1. Mn2PAs (space group Pmn21), (010) surface, 10.6 Å film: HSE06 hybrid DFT (remark: doubtful) work function 4.9 eV
2. CuFeSb(100) (space group P4/nmm), 9.6 Å thick film: HSE06 hybrid DFT work function 4.3 eV
3. Zr$_2$NiP$_2$(11$\bar{2}$0) (space group P6$_3$/mmc), 5.6 Å thick film: HSE06 hybrid DFT work function 4.0 eV
4. Ga$_3$B$_2$NP$_4$(11$\bar{2}$0) (space group R3m), 5.2 Å thick film: DFT (PBEsol) work function 5.2 eV
5. Pd$_5$Sn(110) (space group C2/m), 10.8 Å thick film: HSE06 hybrid DFT work function 4.8 eV
6. CaLa$_2$Pt$_2$(100) (space group P4/mbm), 11.9 Å thick film: MS-B86bl work function 2.6 eV
7. ZrNiGe (space group P63mc), (11-20) surface, 8.1 Å film: DFT (PBEsol) work function 4.2 eV
8. LaY$_4$Al$_2$, (11$\bar{2}$0) surface slab, thickness: approx. 8 Å, indexing: ordered cell, substitution: Cd for outermost Al: HSE12 work function 3.3 eV
9. Sc4C2F (space group R-3m), (11-20) surface, 4.9 Å film: DFT (PBEsol) work function 3.0 eV
10. HfTaN(100) (space group P4/nmm), 6.5 Å thick film: DFT (PBEsol) work function 3.5 eV
11. Ta$_4$Mo(100) (space group I4/m), 7.3 Å thick film: DFT (PBEsol) work function 4.1 eV
12. Rh4Ni (space group Immm), (001) surface, 6.6 Å film: DFT (PBEsol) work function 4.8 eV